r2SCAN+U gives Ni3SiO5 (space group R-3m, No. 166) a calculated smallest valence-to-conduction band separation at the same k-point of 1.80 eV.
r²SCAN gives NiPd2 (210) (space group Pnma, No. 62) a WF of 4.82 eV.